DFT results

Crystal; Symmetry; Functional; Phonon-limited resistivity at 300 K [μΩ cm]; experiment
TlLi6Sb; R-3m; DFT-PBEsol; 26; -
GaAuZr; P-6m2; DFT-r2SCAN; 55; -
B2 OsSi; -; DFT-r2SCAN; 5; -
Ca3RhPt2Cd3; P-62m; DFT-r2SCAN; 16; -
VMoP2; P-6m2; DFT-r2SCAN; 18; -
Mg2HgIn; P4/mmm; DFT-r2SCAN; 6; -
Ni6LiSi4; P-6m2; DFT-r2SCAN; 26; -
CuIrB; Fdd2; DFT-PBEsol; 50; -
AlGaRh2; P4/mmm; DFT-PBEsol; 7; -
Ir2CsP2; I4/mmm; DFT-PBEsol; 22; -
Pd6PrSi4; P-6m2; DFT-r2SCAN; 33; -
VTi2B4; Imm2; DFT-r2SCAN; 13; -
AuPt; R-3m; DFT-PBEsol; 4; Au0.5Pt0.5 (alloy): resistivity = 43.5 μΩ cm (quenched single-phase solid solution, approximate maximum near 50% Au)
MoTaN; P4/nmm; DFT-PBEsol; 11; -
Sc2CSb; P63/mmc; DFT-PBEsol; 27; -
RuCoSrAs2; I-4m2; DFT-PBEsol; 40; -
InZnTi4C2; P-6m2; DFT-PBEsol; 26; -
Be2ThH2; P-3m1; DFT-PBEsol; 16; -
NiZrSiH; P-6m2; DFT-PBEsol; 34; -
Al2Hf; Fd-3m; DFT-PBEsol; 28; -
SrPd2Cu3; P6/mmm; DFT-PBEsol; 7; -
ReTi2B2; P4/mbm; DFT-r2SCAN; 12; -
Zr2GaAl5; Immm; DFT-PBEsol; 11; -
TlMg2Li; Fm-3m; DFT-r2SCAN; 29; -